Relaxed structures from a DFT study of these cases:
- Si on Ga's site with added H near the interface of Al2O3 on GaN(0001)
- Si on Ga's site near the interface of Al2O3 on GaN(0001)

They can include metastable forms and reference structures, such as a clean host or a free molecule. Learned potentials proposed many of the starting structures, and made any amorphous part.

A periodic cell (Al52Ga74H4N75O79Si, charge +1), relaxed in HSE06:
285
Lattice="11.4785 0 0 -0.4415 11.47 0 -0.3313 -0.3754 23.6772" pbc="T T T"
N 7.86 5.495 0.043
N 0.796 10.084 0.046
N 8.739 2.455 0.123
N 2.526 4.001 0.066
N 10.954 4.78 0.128
N 6.538 0.167 0.241
N 0.336 1.683 0.201
N 4.748 6.263 0.18
N 6.96 8.553 0.155
N 3.901 9.359 0.186
N 1.682 7.057 0.26
N 10.042 7.83 0.297
N 9.156 10.891 0.284
Ga 5.158 1.479 0.671
Ga 2.159 2.193 0.698
Ga 7.351 3.736 0.676
Ga 4.309 4.462 0.747
Ga 2.546 10.624 0.743
Ga 10.476 3.004 0.777
Ga 1.227 5.235 0.798
Ga 9.575 5.998 0.801
Ga 6.557 6.748 0.774
Ga 3.479 7.57 0.823
Ga 0.341 8.351 0.835
Ga 5.664 9.823 0.828
Ga 10.966 11.333 0.802
Ga 8.299 0.726 0.856
Ga 8.682 9.085 0.883
N 5.185 1.432 2.667
N 2.113 2.191 2.675
N 10.503 2.962 2.73
N 7.396 3.72 2.68
N 4.307 4.479 2.715
N 1.228 5.25 2.745
N 6.533 6.778 2.737
N 2.543 10.612 2.711
N 10.954 11.364 2.746
N 8.289 0.681 2.785
N 9.612 6.004 2.755
N 3.438 7.554 2.762
N 0.354 8.319 2.773
N 8.722 9.083 2.809
N 5.647 9.844 2.768
Ga 3.433 0.925 3.341
Ga 5.64 3.204 3.33
Ga 6.507 0.175 3.367
Ga 0.355 1.686 3.359
Ga 8.726 2.475 3.371
Ga 2.55 3.964 3.358
Ga 10.942 4.739 3.385
Ga 7.841 5.488 3.361
Ga 4.764 6.261 3.354
Ga 1.674 7.03 3.387
Ga 10.055 7.792 3.384
Ga 6.957 8.558 3.405
Ga 3.869 9.347 3.373
Ga 0.798 10.102 3.396
Ga 9.18 10.873 3.401
N 6.519 0.163 5.322
N 3.425 0.913 5.309
N 0.348 1.67 5.324
N 8.74 2.451 5.333
N 5.645 3.204 5.297
N 2.541 3.962 5.323
N 10.942 4.729 5.346
N 7.85 5.498 5.32
N 4.762 6.271 5.314
N 1.667 7.02 5.341
N 10.06 7.787 5.341
N 3.868 9.338 5.332
N 0.786 10.087 5.345
N 6.969 8.569 5.354
N 9.187 10.861 5.356
Ga 5.187 1.427 5.946
Ga 4.318 4.479 5.919
Ga 6.532 6.776 5.949
Ga 3.436 7.546 5.942
Ga 8.289 0.662 5.96
Ga 2.106 2.178 5.97
Ga 10.509 2.94 5.973
Ga 7.406 3.718 5.952
Ga 1.225 5.237 5.976
Ga 9.611 6.005 5.964
Ga 0.345 8.301 5.959
Ga 8.747 9.07 5.974
Ga 5.638 9.852 5.958
Ga 2.543 10.607 5.974
Ga -0.526 11.361 5.992
N 8.296 0.643 7.919
N 5.173 1.423 7.899
N 2.098 2.17 7.938
N 10.522 2.92 7.94
N 7.416 3.718 7.911
N 4.318 4.487 7.868
N 9.611 6.003 7.93
N 6.541 6.792 7.901
N 3.426 7.547 7.903
N 0.35 8.283 7.917
N 8.774 9.06 7.939
N 5.637 9.857 7.912
N 2.522 10.592 7.939
N 1.217 5.233 7.961
N -0.507 11.333 7.964
Ga 8.739 2.427 8.537
Ga 5.634 3.207 8.501
Ga 2.577 3.951 8.523
Ga 4.77 6.273 8.482
Ga 1.674 7.031 8.528
Ga 6.981 8.591 8.517
Ga 3.871 9.338 8.53
Ga 6.513 0.181 8.555
Ga 3.423 0.897 8.578
Ga 0.35 1.635 8.619
Ga 10.902 4.714 8.568
Ga 7.843 5.508 8.557
Ga 10.085 7.766 8.565
Ga 0.786 10.03 8.607
Ga 9.194 10.856 8.575
N 5.627 3.228 10.434
N 4.765 6.303 10.412
N 6.486 0.233 10.506
N 3.381 0.865 10.538
N 8.744 2.43 10.477
N 2.598 3.96 10.485
N 10.872 4.707 10.548
N 7.828 5.532 10.529
N 7.015 8.643 10.455
N 3.859 9.35 10.471
N 9.225 10.858 10.524
N 0.347 1.571 10.619
N 1.614 7.065 10.552
N 10.221 7.752 10.569
N 0.768 9.813 10.646
Ga 7.396 3.699 11.04
Ga 1.212 5.183 10.974
Ga 10.479 2.883 11.143
Ga 4.376 4.533 11.066
Ga 6.506 6.855 11.082
Ga 3.486 7.579 11.075
Ga 8.797 9.093 11.094
Ga 5.639 9.909 11.071
Ga 8.279 0.652 11.176
Ga 5.131 1.492 11.17
Ga 2.12 2.178 11.168
Si 0.361 8.148 11.197
Ga 2.537 10.547 11.228
Ga 9.556 5.991 11.285
Ga -0.519 11.215 11.315
H 8.335 0.595 12.716
O 1.124 4.987 12.804
O 6.576 7.399 12.84
O 0.345 7.79 12.845
O 4.74 1.941 12.949
O 7.317 3.345 12.859
O 4.786 4.776 12.907
O 3.888 7.523 12.869
O 9.079 8.961 12.92
O 5.295 10.032 12.872
O 1.854 2.409 12.994
O 10.417 2.994 13.081
O 9.065 6.163 13.128
O -0.281 10.716 13.119
O 2.524 10.787 13.091
Al 5.611 3.3 13.744
Al 8.131 7.678 13.676
Al 0.563 3.539 13.753
Al 0.886 6.374 13.847
Al 5.286 8.432 13.808
Al 8.731 2.926 13.89
Al 4.068 6.086 13.887
Al 4.128 10.953 13.973
Al 10.472 9.29 14.136
Al 1.122 11.068 14.329
Al 2.916 2.341 14.439
O 2.45 6.212 14.702
O 8.678 1.359 14.758
O -0.234 5.322 14.822
O 6.96 8.656 14.841
Al 9.389 5.778 14.916
O 5.574 0.509 15.008
O 4.148 3.561 14.982
O 4.272 9.467 14.982
O 8.985 4.075 15.149
O 5.075 6.888 15.06
O 9.652 7.69 15.076
O 3.12 0.681 15.158
O 6.69 3.005 15.208
O 0.642 9.488 15.171
O 9.403 10.318 15.235
O 0.47 0.716 15.257
O 1.418 3.091 15.283
Al 10.176 0.564 15.396
Al 7.052 1.208 15.599
O 7.547 6 15.642
Al 7.932 9.678 15.944
Al 6.494 7.354 16.121
Al 7.468 4.272 16.259
Al 2.496 6.547 16.442
Al 4.541 0.865 16.506
Al 0.685 2.049 16.637
Al -0.082 5.215 16.633
O 7.248 11.127 16.571
Al 4.331 3.964 16.709
Al 4.104 9.212 16.674
O 10.361 1.617 16.789
O 0.777 6.742 16.794
O 2.66 8.248 16.799
Al 0.93 8.871 16.844
O 9.77 5.872 16.921
Al 9.571 7.641 17.048
O 7.939 8.308 17.071
O 6.173 1.486 17.209
O 3.815 2.369 17.276
O 5.913 4.542 17.34
O 3.196 5.227 17.364
O 5.341 8.084 17.354
O 10.707 8.934 17.425
O 0.19 3.704 17.469
O 4.018 10.793 17.479
O 8.514 3.874 17.741
Al 9.506 2.483 18.022
Al 7.133 0.386 18.088
O 1.529 1.432 18.132
O 1.511 9.801 18.423
O 8.505 1.193 18.74
Al 9.06 5.383 18.699
Al 3.296 2.322 18.971
O 9.661 7.202 18.982
Al 5.067 7.696 19.066
Al 10.298 9.38 19.101
Al 1.557 -0.038 19.158
Al 5.885 4.645 19.176
Al 0.334 3.515 19.346
O 5.922 10.815 19.273
O -0.62 11.082 19.28
O 10.562 2.258 19.444
O 2.165 3.696 19.376
O 10.708 4.984 19.42
Al 2.921 5.346 19.375
O 4.638 6.021 19.382
O 1.644 6.654 19.425
O 3.737 8.829 19.422
O 8.7 10.148 19.383
Al 4.107 10.661 19.383
O 3.391 0.592 19.589
Al 1.924 8.459 19.639
Al 9.879 0.551 19.686
O 4.821 3.272 19.66
O 7.527 5.201 19.699
Al -0.229 6.685 19.824
O 6.489 8.118 19.943
Al 7.129 9.7 19.878
O 0.082 8.511 20.072
O 1.583 -0.301 21.119
O 6.737 2.101 21.348
O 0.533 3.647 21.291
O 3.043 5.161 21.301
O 3.972 10.621 21.329
O 9.337 0.655 21.413
O 3.405 2.284 21.537
Al 5.241 2.947 21.547
O 5.797 4.781 21.534
O 2.025 8.639 21.46
O 8.961 3.863 21.585
Al 7.594 5.133 21.649
O 10.761 6.32 21.554
O 7.252 9.763 21.645
Al 3.153 0.454 21.674
O 8.011 6.924 21.727
O 4.824 7.642 21.741
Al 2.236 3.652 21.841
O 10.034 9.27 21.76
Al 0.475 9.592 21.776
Al 8.343 2.146 21.918
Al 10.606 4.519 21.922
Al 6.626 8.076 21.893
Al 4.476 5.899 22
Al 3.65 8.998 22.006
Al 8.774 10.49 22.139
Al 9.617 7.533 22.15
H 6.245 -0.241 22.9
H -0.022 1.288 22.859
H 1.351 6.71 22.919
N 3.089 0.509 23.651
N 5.259 2.861 23.654
